With HSE06 ΔSCF on r²SCAN geometries, we obtain for an In atom (with a share of the trapped electrons; neighbours O at 2.11, 2.15, 2.18, 2.35 and 2.38 Å; nearest metal Zn at 2.71 Å; 1.97 Å from the defect) at an O vacancy (charge 0; the missing O was bonded to 3 In and 1 Zn; nearest metals Zn at 1.6 Å, In at 2.0 Å, In at 2.3 Å, In at 2.5 Å and Zn at 3.0 Å) in amorphous InGaZnO4 (remark: not checked against measurements; a learned potential made the glass) an In 3d XPS binding energy shift vs. the mean over In atoms in the defect-free film of -0.52 eV.